Formula & System & Functional & Remark & Result \\
\hline
a-HfO2 with OH coverage of 6.7 nm⁻² & Cl atom (bonded to Hf, and to Hf of the surface) of intact adsorbed HfCl4, θ = 0.84 nm⁻² & r²SCAN on r²SCAN+rVV10 geometries & one small patch, and a learned potential made the glass & Bader charge of Cl (ground state) -0.68 e; Bader charge of Cl (with the core hole, counting its charge) 0.04 e; adsorbate's gain of Bader electrons with the core hole (which overstates the charge transfer) 0.15 \\
amorphous SiO2 with 4.1 Si-CH3 groups/nm² & Cl atom (bonded to Si of the surface) of reacted SiCl4 (split into Cl3Si (on O) and Cl (on Si)), θ = 0.69 nm⁻² & r²SCAN on r²SCAN+rVV10 geometries & one small patch, and a learned potential made the glass; other products may be lower & Bader charge of Cl (ground state) -0.77 e; Bader charge of Cl (with the core hole, counting its charge) 0.04 e; adsorbate's gain of Bader electrons with the core hole (which overstates the charge transfer) 0.19 \\
adsorbate-free Si(100) with buckled Si-Si dimers in a p(2×2) arrangement & Cl atom (bonded to Al, and to Si of the surface) of intact adsorbed AlMe2Cl, θ = 0.85 nm⁻² & r²SCAN on r²SCAN+rVV10 geometries & partly dissociated, with a bond stretched by over 18%; at best metastable, as a reacted form is lower & Bader charge of Cl (ground state) -0.80 e; Bader charge of Cl (with the core hole, counting its charge) -0.08 e; adsorbate's gain of Bader electrons with the core hole (which overstates the charge transfer) 0.24 \\
Ru(0001) with one hcp-bound O atom per four top-layer Ru atoms (2×2 periodicity) & Cl atom (in Cl3MoO; bonded to Mo) of reacted MoOCl4 (split into Cl3MoO (on O and Ru) and Cl (on Ru)), θ = 0.99 nm⁻² & r²SCAN on r²SCAN+rVV10 geometries & other products may be lower & Bader charge of Cl (ground state) -0.48 e; Bader charge of Cl (with the core hole, counting its charge) 0.04 e; adsorbate's gain of Bader electrons with the core hole (which overstates the charge transfer) 0.83 \\
clean (010) face of orthorhombic NiSi (Pnma, shortest axis b) & Cl atom (in CH3Cl2Si; bonded to Si, and to Ni of the surface) of reacted SiMeCl3 (split into CH3Cl2Si (on Ni and Si) and Cl (on Si)), θ = 0.89 nm⁻² & r²SCAN on r²SCAN+rVV10 geometries & the thin slab distorts; the surface is metastable, as it has a lower form; other products may be lower & Bader charge of Cl (ground state) -0.72 e; Bader charge of Cl (with the core hole, counting its charge) -0.08 e; adsorbate's gain of Bader electrons with the core hole (which overstates the charge transfer) 0.63 \\
bare alpha-Al2O3 (0001) & Cl atom (in Cl3Hf; bonded to Hf, and to Al of the surface; Cl-Hf 2.60 Å, Cl-surface Al 2.24 Å) of the adsorbed product of the step HfCl4 → HfCl3* + Cl*, θ = 0.73 nm⁻² & r²SCAN on r²SCAN+rVV10 geometries & the product may have lower forms & Bader charge of Cl (ground state) -0.73 e; Bader charge of Cl (with the core hole, counting its charge) 0.03 e; adsorbate's gain of Bader electrons with the core hole (which overstates the charge transfer) 0.21 \\
bare MgO (100) substrate & Cl atom (bonded to Si; one of 3 alike) of intact adsorbed Si2Cl6, θ = 0.71 nm⁻² & r²SCAN on r²SCAN+rVV10 geometries & a bond of the surface opens & Bader charge of Cl (ground state) -0.76 e; Bader charge of Cl (with the core hole, counting its charge) -0.02 e; adsorbate's gain of Bader electrons with the core hole (which overstates the charge transfer) 0.10; range of the initial-state Cl 2p3/2 shifts over the like atoms (highest less lowest) 0.06 eV \\
clean Ir(111) surface & Cl atom (in AlCl2; bonded to Al, and to Ir of the surface) of the adsorbed product of the step AlCl3 → AlCl2* + Cl*, θ = 0.98 nm⁻² & r²SCAN on r²SCAN+rVV10 geometries & the product may have lower forms & Bader charge of Cl (ground state) -0.64 e; Bader charge of Cl (with the core hole, counting its charge) -0.07 e; adsorbate's gain of Bader electrons with the core hole (which overstates the charge transfer) 0.56 \\
NH2/NH-terminated β-Si3N4(0001) with 6.0 NH2 nm⁻² and 6.0 NH nm⁻² & Cl atom (bonded to Si; Cl-Si 2.28 Å; one of 2 alike) of intact adsorbed Si2Cl6, θ = 0.67 nm⁻² & r²SCAN on r²SCAN+rVV10 geometries & - & Bader charge of Cl (ground state) -0.76 e; Bader charge of Cl (with the core hole, counting its charge) -0.02 e; adsorbate's gain of Bader electrons with the core hole (which overstates the charge transfer) 0.11; range of the initial-state Cl 2p3/2 shifts over the like atoms (highest less lowest) 0.28 eV \\
clean Mo(110) surface & Cl atom (bonded to 3 Mo of the surface) of adsorbed atomic Cl, θ = 0.89 nm⁻² & r²SCAN on r²SCAN+rVV10 geometries & - & Bader charge of Cl (ground state) -0.64 e; Bader charge of Cl (with the core hole, counting its charge) -0.12 e; adsorbate's gain of Bader electrons with the core hole (which overstates the charge transfer) 0.48 \\
clean amorphous InGaZnO4 surface & Cl atom (in BCl2; bonded to B) of reacted BCl3 (split into BCl2 (on O and Zn) and Cl (on Ga)), θ = 0.86 nm⁻² & r²SCAN on r²SCAN+rVV10 geometries & one small patch, and a learned potential made the glass; other products may be lower & Bader charge of Cl (ground state) -0.68 e; Bader charge of Cl (with the core hole, counting its charge) 0.07 e; adsorbate's gain of Bader electrons with the core hole (which overstates the charge transfer) 0.20 \\
clean Cu(111) surface & Cl atom (bonded to Ta) of intact adsorbed TaCl5, θ = 1.14 nm⁻² & r²SCAN on r²SCAN+rVV10 geometries & a charge-transfer final state, so the main line may lie higher & Bader charge of Cl (with the core hole, counting its charge) 0.02 e; adsorbate's gain of Bader electrons with the core hole (which overstates the charge transfer) 0.95 \\